non-crystalline Ga-Zn oxide of metal composition Ga:Zn = 2:1, O atom (neighbours Zn at 1.88 Å (which has 4 O), Zn at 1.91 Å (4 O), Zn at 1.95 Å (5 O); 2.32 Å from the defect) at an O vacancy (charge 0; the missing O was bonded to 2 Ga and 2 Zn; nearest metals Ga at 1.4 Å, Ga at 1.6 Å, Zn at 2.1 Å, Zn at 2.6 Å and Ga at 3.4 Å) / HSE06 on r²SCAN geometries (remark: such values missed their lab check; a learned potential made the glass) / C_Q (e²qQ/h) of ¹⁷O: 5.29 MHz / EFG asymmetry parameter η: 0.39
amorphous mixed oxide of indium, gallium and zinc in the atomic proportions 1:1:4, O atom (bonded to 2 In and 2 Zn; to 2 In, 1 Ga and 1 Zn without the defect; 3.96 Å from the defect) at interstitial H (charge -1; as H on metal; nearest metals Zn at 1.6 Å, Zn at 1.7 Å, Zn at 2.9 Å, Ga at 3.2 Å and In at 3.5 Å) / r²SCAN (remark: such values missed their lab check; a learned potential made the glass; usually not the lowest form at this charge; includes a lasting rearrangement of the glass) / C_Q (e²qQ/h) of ¹⁷O: 3.62 MHz / EFG asymmetry parameter η: 0.80
amorphous mixed oxide of indium, gallium and zinc in the atomic proportions 3:1:1, O atom (bonded to 2 Ga and 1 Zn; 3.33 Å from the defect) at an O vacancy (charge +2; the missing O was bonded to 2 In and 1 Ga; nearest metals Ga at 1.9 Å, In at 2.2 Å, In at 2.2 Å, In at 3.4 Å and In at 3.8 Å) / r²SCAN (remark: such values missed their lab check; a learned potential made the glass; includes a lasting rearrangement of the glass) / C_Q (e²qQ/h) of ¹⁷O: 4.24 MHz / EFG asymmetry parameter η: 0.82
amorphous Ga-Zn oxide (Ga:Zn = 1:1), O atom (bonded to 3 Ga at 1.83 to 2.00 Å), defect-free, quenched sample 2 / LAK on r²SCAN geometries (remark: such values missed their lab check; a learned potential made the glass) / C_Q (e²qQ/h) of ¹⁷O: -2.43 MHz
non-crystalline In-Ga oxide of metal composition In:Ga = 3:1, O atom (bonded to 2 In and 1 Ga at 1.89 to 2.15 Å), melt-quench model no. 1, without defects / r²SCAN (remark: such values missed their lab check; a learned potential made the glass) / C_Q (e²qQ/h) of ¹⁷O: 3.83 MHz / EFG asymmetry parameter η: 0.48
amorphous InGaZnO4 (cooled at 3 K/ps), O atom (bonded to 1 In, 1 Ga and 2 Zn at 1.98 to 2.22 Å), defect-free, quenched sample 7 / HSE06 on r²SCAN geometries (remark: such values missed their lab check; a learned potential made the glass) / C_Q (e²qQ/h) of ¹⁷O: 2.43 MHz
non-crystalline Ga-Zn oxide of metal composition Ga:Zn = 1:2, O atom (neighbours Zn at 1.92 Å (which has 4 O), Zn at 1.99 Å (3 O), Zn at 1.99 Å (5 O), Zn at 2.04 Å (4 O); 2.59 Å from the defect) at interstitial H (charge -1; as H on metal; nearest metals Zn at 1.7 Å, Zn at 1.7 Å, Zn at 2.6 Å, Ga at 2.6 Å and Zn at 3.4 Å) / r²SCAN (remark: such values missed their lab check; a learned potential made the glass; usually not the lowest form at this charge) / C_Q (e²qQ/h) of ¹⁷O: 2.92 MHz / EFG asymmetry parameter η: 0.41
non-crystalline Ga2O3, O atom (bonded to 4 Ga; to 3 Ga without the defect; 3.77 Å from the defect) at an O vacancy holding one H (charge -1; as H on metal; the missing O was bonded to 3 Ga; nearest metals Ga at 1.7 Å, Ga at 1.9 Å, Ga at 2.2 Å, Ga at 2.7 Å and Ga at 3.2 Å) / LAK on r²SCAN geometries (remark: such values missed their lab check; a learned potential made the glass; metals trap two of the electrons, and in HSE06 such forms are almost never as stable as charge +1) / C_Q (e²qQ/h) of ¹⁷O: -3.08 MHz
amorphous In-Ga-Zn oxide (In:Ga:Zn = 4:1:1), O atom (bonded to 2 In and 2 Ga; 3.64 Å from the defect) at an O vacancy (charge +2; the missing O was bonded to 3 In and 1 Zn; nearest metals In at 2.4 Å, In at 2.4 Å, In at 2.5 Å, Zn at 2.5 Å and Zn at 3.2 Å) / LAK on r²SCAN geometries (remark: such values missed their lab check; a learned potential made the glass) / C_Q (e²qQ/h) of ¹⁷O: 3.60 MHz
non-crystalline In-Zn oxide of metal composition In:Zn = 1:3, O atom (bonded to 1 In and 3 Zn; 3.78 Å from the defect) at an O vacancy (charge 0; the missing O was bonded to 3 In and 1 Zn; nearest metals In at 2.0 Å, In at 2.0 Å, In at 2.7 Å, Zn at 2.7 Å and Zn at 2.9 Å) / HSE06 on r²SCAN geometries (remark: such values missed their lab check; a learned potential made the glass; it may ionize in a larger cell) / C_Q (e²qQ/h) of ¹⁷O: 2.97 MHz
amorphous In-Ga-Zn oxide (In:Ga:Zn = 4:2:3), O atom (bonded to 2 In and 1 Zn; 2.75 Å from the defect) at an O vacancy (charge +2; the missing O was bonded to 1 Ga and 2 Zn; nearest metals Zn at 2.0 Å, Ga at 2.1 Å, Zn at 2.3 Å, In at 3.5 Å and Ga at 3.6 Å) / LAK on r²SCAN geometries (remark: such values missed their lab check; a learned potential made the glass) / C_Q (e²qQ/h) of ¹⁷O: 3.73 MHz
non-crystalline In-Zn oxide of metal composition In:Zn = 1:5, O atom (bonded to 4 Zn; 3.86 Å from the defect) at interstitial H (charge -1; as a hydroxyl; nearest metals Zn at 2.3 Å, Zn at 2.4 Å, Zn at 2.4 Å, Zn at 2.5 Å and In at 2.8 Å) / LAK on r²SCAN geometries (remark: such values missed their lab check; a learned potential made the glass; it may ionize in a larger cell; metals trap two of the electrons, and in HSE06 such forms are almost never as stable as charge +1) / C_Q (e²qQ/h) of ¹⁷O: 2.40 MHz
amorphous In-Zn oxide (In:Zn = 1:2), O atom (bonded to 1 In and 3 Zn; 3.96 Å from the defect) at interstitial H (charge +1; as a hydroxyl; nearest metals Zn at 2.3 Å, Zn at 2.4 Å, In at 2.4 Å, Zn at 2.4 Å and In at 2.8 Å) / r²SCAN (remark: such values missed their lab check; a learned potential made the glass) / C_Q (e²qQ/h) of ¹⁷O: -2.46 MHz / EFG asymmetry parameter η: 0.50
amorphous mixed oxide of indium, gallium and zinc in the atomic proportions 2:1:1, O atom (bonded to 2 Ga and 1 Zn; 2.90 Å from the defect) at an O vacancy (charge 0; the missing O was bonded to 2 In and 2 Zn; nearest metals Zn at 1.6 Å, Zn at 1.9 Å, In at 2.1 Å, In at 2.5 Å and Ga at 3.4 Å) / LAK on r²SCAN geometries (remark: such values missed their lab check; a learned potential made the glass) / C_Q (e²qQ/h) of ¹⁷O: 3.85 MHz
amorphous In-Ga-Zn oxide (In:Ga:Zn = 10:1:1), O atom (bonded to 3 In and 1 Zn; 2.59 Å from the defect) at interstitial H (charge -1; as H on metal; nearest metals In at 2.0 Å, In at 2.0 Å, In at 2.5 Å, In at 3.0 Å and Zn at 3.1 Å) / r²SCAN (remark: such values missed their lab check; a learned potential made the glass; usually not the lowest form at this charge) / C_Q (e²qQ/h) of ¹⁷O: -2.65 MHz / EFG asymmetry parameter η: 0.53
amorphous Ga-Zn oxide (Ga:Zn = 5:1), O atom (bonded to 3 Ga; to 2 Ga without the defect; 3.59 Å from the defect) at an O vacancy holding one H (charge -1; as H on metal; the missing O was bonded to 3 Ga; nearest metals Ga at 1.6 Å, Ga at 1.8 Å, Ga at 2.1 Å, Ga at 3.4 Å and Ga at 3.4 Å) / r²SCAN (remark: such values missed their lab check; a learned potential made the glass; metals trap two of the electrons, and in HSE06 such forms are almost never as stable as charge +1) / C_Q (e²qQ/h) of ¹⁷O: 5.18 MHz / EFG asymmetry parameter η: 0.65